YHf₃N₄ [C2/m], neutral N vacancy by r2SCAN with the RPA's correction → energy of a vacancy of N with the RPA's correction 3.71 eV